{"compound": "isolated slab with 6 metal-atom layers built from bulk P21/c Hf0.5Zr0.5O2 in the (111) orientation", "system": "Hf and Zr in alternate planes, bare, doped with 2 N for O and 1 O vacancy per 49 Å² cell, dopants in the second cation layer", "method": "one-shot HSE06 on r2SCAN+rVV10 orbitals and geometries", "remark": "not checked against measurements; includes a lasting rearrangement of the host", "ΔE_sol (reactant NH3, product H2O) [eV per N]": 2.617}
{"compound": "tetragonal strontium titanium oxide", "space_group": "I4/mcm, tetragonal", "system": "Na-Na pair (Na(Sr)–Na(Sr)), charge -1, spin 1/2, about C1 symmetry, nucleus: O with 2 Ti at 1.89 to 2.08 Å and 2 Sr at 2.63 to 2.73 Å, 2.65 Å from the atom with the most spin, mean of 2 alike", "method": "HSE06", "remark": "this charge is never the stable one; some of the distortion may be the host's own", "principal component of A(¹⁷O) with the smallest absolute value [MHz]": 2.51, "intermediate-magnitude principal value of the ¹⁷O hyperfine tensor [MHz]": 2.80, "oxygen-17 hyperfine interaction tensor eigenvalue farthest from zero [MHz]": -40.1, "core-polarization contribution to the ¹⁷O isotropic hyperfine coupling constant [MHz]": 12.4}
{"compound": "In(CH3O)2F···CH3OH precursor complex on the gas-phase protolysis pathway to In(CH3O)3 + HF", "system": "singlet", "method": "r2SCAN-D4//ωB97X-D3(BJ)", "remark": "not checked against measurements", "H_rel (298 K, separated reactants as zero) [kJ/mol]": -82.8}
{"compound": "hydroxylated α-Al2O3(0001), with 15.3 bridging OH per nm²", "system": "surface O atom (bonded to H and 2 Al, and to Ir of the adsorbate; donating an H bond to O; 0.1 Å above the adsorbate-free surface's top heavy atom; one of 2 alike) beside the adsorbed product of the step O-H* + Ir(acac)3 → O-Ir(acac)2* + Hacac, coverage 0.73 per nm²", "method": "HSE06 ΔSCF on r2SCAN+rVV10 geometries", "remark": "its lab check passed, but had no case like this; the product may have lower forms", "binding energy Eb of the oxygen 1s level with respect to the vacuum level of the surface without adsorbates (calibrated to one measured line) [eV]": 536.09, "O 1s core-level shift with respect to the substrate line [eV]": 1.94}
{"compound": "loss of one H atom from adsorbed (CH3)2NNH2 to the Ru(0001) surface, leaving CH3N(CH2)NH2* and H*, at a C2H5 precoverage of 4.9 per nm²", "system": "1.02 nm² cell", "method": "harmonic transition-state theory on RPBE//rev-vdW-DF2", "remark": "the layer has a lower arrangement that the search missed; the search may have missed a lower arrangement of the layer; may be too fast, as any rise to the separated fragments isn't counted; the reactant is unbound in this method, so this means little", "log10 of the rate constant of the forward reaction in s⁻¹ at 200 °C": 2.1, "log10 of the rate constant of the forward reaction in s⁻¹ at 300 °C": 3.9, "log10 of the rate constant of the forward reaction in s⁻¹ at 400 °C": 5.2}
{"compound": "4H-silicon carbide", "system": "Sc-Cl pair (Sc(Si)–Cl(C)), 4H polytype, charge +2, on the C site with 4 Si at 1.89 Å and the Si site with 4 C at 1.88 to 1.89 Å, atom: C with 3 Si at 1.82 to 1.86 Å and 1 Sc at 2.06 Å, 2.1 Å from the defect", "method": "HSE06 ΔSCF on r2SCAN geometries", "remark": "such values missed their lab check", "C 1s binding energy shift with respect to the corresponding site in the pristine bulk [eV]": -0.37, "ΔEB(C 1s) relative to the perfect-crystal C site average [eV]": -0.40}
{"compound": "cobalt monosilicide", "space_group": "P213, cubic", "system": "freestanding 1.75 nm thick membrane with (100) surface orientation, made, 32 atomic layers, both faces Co/Si-terminated and cut 0.87 Å above the next Co/Si layer, with 5.2 N atoms/nm² adsorbed in an ordered layer on the top face, 300 K, current along the more conductive in-plane <100> axis", "method": "RPBE on rescaled r2SCAN geometries", "remark": "not checked against measurements; functionals differ widely on its moments", "width-normalised Sharvin conductance GSh/W [G₀/nm]": 3.67, "Sharvin conductance per unit area [×10¹⁵ S/m²]": 0.160, "specific ballistic conductance (G/A) divided by its bulk value": 2.12, "bulk-normalized conductivity (CRTA, same τ as bulk)": 1.77, "majority-spin fraction of the ballistic conductance [%]": 55, "ballistic conductance normalized to the clean-film value in the same crystallographic direction": 0.724}
{"compound": "hydroxylated monoclinic HfO2(-111), with 2.3 terminal OH and 2.3 bridging OH per nm²", "system": "N atom (bonded to 2 C and Sn; N-C 1.44 to 1.45 Å, N-Sn 2.07 Å) of intact adsorbed Sn(NMe2)4, coverage 0.76 per nm²", "method": "r2SCAN+rVV10", "remark": "at best metastable, as a reacted form is lower", "height h above the top non-H atom of the adsorbate-free slab [Å]": 3.1}
{"compound": "Hf0.75Zr0.25O2:Ca (Pca2₁, 6.25% cation-site substitution, 3.12% of O sites vacant for charge balance)", "system": "stress-free, one quasi-random Hf23Zr7Ca2O62 cell, uniform polarization reversal with the polar and spacer layers swapping roles", "method": "LDA", "remark": "the same calculation in r2SCAN+rVV10 missed its lab check; real films switch at far lower fields", "intrinsic switching field from the maximum slope of the energy path, forward [MV/cm]": 9.0, "Ec,int from the path's maximum slope, backward direction [MV/cm]": 3.7}
{"compound": "bare (10-10)-oriented GaN surface", "system": "ordered monolayer of the carboxylic acid C12H24O2 (R-COOH → RCOO* + H*, R = undecyl, H* on a surface anion)", "method": "BEEF-vdW on rev-vdW-DF2 geometries", "remark": "this kind of calculation missed its lab check", "molecular areal density of lowest energy per molecule (candidates 2.43, 3.04 and 4.06) [molecules/nm²]": 3.04}
{"compound": "near-interface V_Ga, fully strained (pseudomorphic) Al0.5Ga0.5N on GaN(0001)", "system": "6.2 Å into the GaN from interface 1, the Ga face, (0001), of GaN against Al0.5Ga0.5N, at a site bonded to 4 N", "method": "HSE06", "remark": "one site in one model; the defect moves or rebonds away from this site; this method missed its lab check", "(+3/0) charge transition level above the VBM of Al0.5Ga0.5N [eV]": 1.33, "conduction band minimum of Al0.5Ga0.5N minus the (+3/0) charge transition level [eV]": 2.82}
{"compound": "amorphous oxide of In and Ga in the atomic ratio 1:5", "system": "O atom (of a hydroxyl; neighbours Ga at 1.82 Å (which has 4 O), Ga at 2.05 Å (6 O); H at 0.980 Å; 0.98 Å from the defect) at interstitial H (charge -1; as a hydroxyl; nearest metals Ga at 2.3 Å, Ga at 2.6 Å, In at 2.7 Å, Ga at 2.8 Å and Ga at 3.1 Å)", "method": "LAK ΔSCF on r2SCAN geometries", "remark": "a learned potential made the glass; metals trap two of the electrons, and in HSE06 such forms are almost never as stable as charge +1; without the cell's charged background, about 0.2 eV higher per unit of positive charge", "O 1s XPS binding energy shift vs. the mean over O atoms in the defect-free film [eV]": 1.79}
{"compound": "hydroxylated monoclinic ZrO2(001), with 7.5 bridging OH per nm²", "system": "N atom (in C6H18HfN3; bonded to 2 C and Hf, and to Zr of the surface) of the adsorbed product of the step O-H* + Hf(NMe2)4 → O-Hf(NMe2)3* + HNMe2, coverage 0.93 per nm²", "method": "PBEsol ΔSCF on r2SCAN+rVV10 geometries", "remark": "its lab check passed, but had no case like this; the product may have lower forms", "binding energy Eb of the nitrogen 1s level with respect to the vacuum level of the surface without adsorbates (calibrated to one measured line) [eV]": 402.96}
{"compound": "one Sc-for-Al substitution 5.4 Å deep in Al3Ti(110) with Al termination", "method": "r2SCAN+rVV10 on rescaled rev-vdW-DF2 geometries", "remark": "the same calculation in rev-vdW-DF2 missed its lab check on pure metals", "formation energy of substitutional Sc on the Al site (referenced to the elemental solids) [eV]": 1.17}
{"compound": "aqueous Ge–Ge bond scission in the Ge model cluster Ge(GeH3)(OH)2–GeH3 by HF", "system": "no further explicit waters, etchant at 1 mol/L, direct path with no adduct", "method": "ωB97M-V/SMD//B3LYP-D4", "remark": "this method missed its lab check; ωB97M-V's barriers for Ge and SiGe are far above those from measured etch rates", "in vacuo electronic energy contribution to the free energy of activation at 25 °C [kJ/mol]": 191.5, "continuum solvation contribution to ΔG‡ at 25 °C [kJ/mol]": -3.1, "ZPE correction to the activation free energy at 25 °C [kJ/mol]": -12.0, "thermal enthalpy contribution to the Gibbs free energy of activation at 25 °C [kJ/mol]": -1.4, "entropic contribution (−TΔS‡) to the Gibbs free energy of activation at 25 °C [kJ/mol]": 4.4}
{"compound": "aluminum arsenide", "space_group": "F-43m, cubic", "system": "As-site S in the core of the 90° As-core Shockley partial, Burgers vector 1/6⟨112⟩, line along ⟨110⟩, glide plane (111), core structure: glide set, with the double-period reconstruction, one defect per 16.1 Å of line", "method": "dielectric-dependent r2SCAN hybrid on r2SCAN geometries", "remark": "the same calculation in r2SCAN missed its lab check in Si; includes the potential of a charged line, which depends on the cell", "defect–dislocation binding energy at midgap EF, q = -1 at the core and q = +1 in the bulk, positive for attraction [eV]": 1.03}